Compound & System & Functional & Result \\
\hline
CHC adsorbate on the Ni/Si-terminated NiSi(111) facet & - & rev-vdW-DF2 & minimum bond length from adsorbed-species carbon to surface silicon 1.87 Å; minimum bond length from adsorbed-species carbon to surface nickel 2.08 Å; r(C–C) within the adsorbate 1.41 Å; d_C–H of the adsorbed species 1.10 Å \\
CH3NCH2 adsorbed on Si-terminated tetragonal MoSi2(112) precovered with 1.6 N(CH3)2 per nm² & 1.24 nm² cell & rev-vdW-DF2 & minimum bond length from adsorbed-species carbon to surface silicon 1.94 Å; minimum bond length from adsorbed-species nitrogen to surface silicon 1.76 Å; longest C-H bond length in the adsorbate 1.11 Å; longest C-N bond length in the adsorbate 1.47 Å \\
CH3CHCH adsorbate on the Co/Si-terminated CoSi(100) facet & - & rev-vdW-DF2 & minimum bond length from adsorbed-species carbon to surface silicon 1.88 Å; minimum bond length from adsorbed-species carbon to surface cobalt 2.05 Å; d_C–H of the adsorbed species 1.10 Å; r_max(C–C), adsorbate-internal bonds 1.50 Å \\
cyclo[CH2CH2CH2CH2CH2CH] adsorbed on Si-terminated C49-TiSi2(021) (axes a < c < b) & - & rev-vdW-DF2 & minimum bond length from adsorbed-species carbon to surface silicon 1.96 Å; minimum bond length from adsorbed-species hydrogen to surface titanium 2.10 Å; r_max(C–C), adsorbate-internal bonds 1.54 Å \\
CH3 adsorbed on the Si-terminated CoSi2(111) surface precovered with 16.1 Si atoms/nm² & 1.12 nm² cell & rev-vdW-DF2 & minimum bond length from adsorbed-species carbon to surface silicon 1.89 Å; d_C–H of the adsorbed species 1.10 Å \\
cyclo[CH(SiH3)CHCHCHCH]* on Si-terminated PtSi(011) (lattice axes b < a < c) & - & rev-vdW-DF2 & minimum bond length from adsorbed-species carbon to surface silicon 1.94 Å; d_Si–H of the adsorbed species 1.49 Å; d_Si–C of the adsorbed species 1.90 Å; r_max(C–C), adsorbate-internal bonds 1.57 Å \\
CH adsorbed on Si-terminated NiSi2(111) & - & rev-vdW-DF2 & minimum bond length from adsorbed-species carbon to surface silicon 1.90 Å; minimum bond length from adsorbed-species carbon to surface nickel 2.07 Å; d_C–H of the adsorbed species 1.10 Å \\